At the RPBE ΔSCF on r²SCAN+rVV10 geometries level, a surface Ti atom (bonded to 5 N, and to N of the adsorbate; 1.1 Å below the adsorbate-free surface's top heavy atom; one of 2 alike) beside adsorbed atomic N on TiN(111) with a complete NH monolayer at the would-be N positions (adsorbed at an areal density of 1.08/nm²) (remark: its lab check passed, but had no case like this; an idealized termination; its calibration, in a metal, may not carry over; a bond of the surface opens) shows a binding energy of the Ti 2p3/2 photoemission line (zero at the Fermi level, calibrated using one measured line) of 454.72 eV.

According to HSE06 ΔSCF on r²SCAN+rVV10 geometries, a surface Ti atom (bonded to 5 O, and to O of the adsorbate; 0.7 Å below the adsorbate-free surface's top heavy atom) beside intact adsorbed H2O on pristine anatase TiO2(101) (adsorbed at an areal density of 0.86/nm²) (remark: its calibration, in a metal, may not carry over; less sure for a transition metal in a compound) has a binding energy Eb of the titanium 2p3/2 level with respect to the vacuum level of the surface without adsorbates (calibrated to one measured line) of 463.74 eV.